DFT results

When ScO<sub>2</sub> (scandium dioxide) (No. 2) ([001] axis strained uniaxially by +1%) is calculated with DFT-PBEsol (remark: without LO-TO splitting), the highest-frequency Γ mode without LO–TO splitting is 1043 cm⁻¹.
When TiVW<sub>6</sub> (No. 123) is calculated with DFT (r2SCAN), the calculated density is 16.12 g/cc, the average nearest-neighbor distance ⟨d<sub>NN</sub>⟩ is 2.713 Å, the unit-cell parameter a is 4.436 Å, the lattice parameter c is 6.292 Å and the average nearest-neighbor distance at the 8-coordinate W site is 2.719 Å.
When TaW<sub>5</sub> (No. 65) (at 6 GPa) is calculated with CHGNet 0.3.0 (machine-learned potential), the mean atomic volume is 16.1 Å3/atom.
In the lab, unstrained Ta2GaC (MAX phase, P63/mmc) shows a = 3.1, c = 13.57 Å. In the lab, unstrained Ta2GaC (P63/mmc) shows a density of 13.05 g/cm³ (theoretical density from lattice parameters). We ran DFT (r2SCAN) on Ta2GaC MAX phase (P63/mmc) (+1.2% biaxial strain in the (0001) plane) and found that its unit-cell parameter a is 3.144 Å, its lattice parameter c is 13.39 Å, its calculated density is 12.86 g/cc, its average nearest-neighbor distance ⟨d<sub>NN</sub>⟩ is 2.338 Å, its minimum distance from Ta to its nearest neighbors is 2.184 Å and its longest Ta bond length in the first coordination shell is 2.184 Å.
When Sr2ZnO2Br2 (C2/m) (-0.5% biaxial strain in the (100) plane) is calculated with DFT-PBEsol, the strain energy per atom is 0.226 meV per atom and the direction-averaged in-plane stress σ<sub>ip</sub> (positive for tension) is -0.343 GPa.
We ran DFT (r2SCAN) on Ba<sub>2</sub>SeH<sub>2</sub> (No. 164) (at 2 GPa) and found that its mean atomic volume is 26.0 Å3/atom.
When MgTa2C (R3m) is calculated with HSEsol, the calculated bandgap is 0.00 eV.
When CsRbSF<sub>6</sub> (No. 156) is calculated with DFT (r2SCAN) (remark: doubtful), the harmonic average of the effective mass of holes over crystal directions is 3.176 mₑ.